GeSi15 in Amm2, No. 38 (-2.4% biaxial strain in the (010) plane, other dimensions held) was studied in PET-OMAD-S (machine-learned potential), where its energy relative to the unstrained cell equals 15.83 meV/atom and its mean in-plane stress, positive in tension equals -5.474 GPa.
Within GFN1-xTB (tight binding), fluorite-type CoSi2 (-0.5% biaxial strain in the (111) plane) is found to have an energy relative to the unstrained cell of 0.447 meV/atom and a mean in-plane stress, positive in tension of -1.154 GPa.
Within MACE-MPA-0 (machine-learned potential), Si2TaTi in R-3m, No. 166 (+1% biaxial strain in the (0001) plane) is found to have an energy relative to the unstrained cell of 1.627 meV/atom and a mean in-plane stress, positive in tension of 1.587 GPa.
Within MACE-MPA-0 (machine-learned potential), 14H-CSi (-3% biaxial strain in the (10-10) plane) is found to have an energy relative to the unstrained cell of 32.48 meV/atom and a mean in-plane stress, positive in tension of -17.32 GPa.
Within PET-OMat-S (machine-learned potential), C3GeSi4 in P63mc, No. 186 (-4.5% uniaxial strain along [0001], other dimensions held) is found to have an energy relative to the unstrained cell of 34.20 meV/atom and a uniaxial stress, positive in tension of -19.63 GPa.
Within PET-OMAD-S (machine-learned potential), As3Ga2In4Sb3 in P-4m2, No. 115 (+1% uniaxial strain along [110]) is found to have an energy relative to the unstrained cell of 0.374 meV/atom and a uniaxial stress, positive in tension of 0.419 GPa.
Within PET-OMat-S (machine-learned potential), O6Sr2TaTi in P4/mmm, No. 123 (+1.5% shear strain between [110] and [001]) is found to have an energy relative to the unstrained cell of 0.710 meV/atom and a shear stress of 1.155 GPa.
BiGaPt2 in Pmmn, No. 59 (-2% biaxial strain in the (001) plane) was studied in PET-OMat-S (machine-learned potential), where its energy relative to the unstrained cell equals 6.883 meV/atom and its mean in-plane stress, positive in tension equals -2.668 GPa.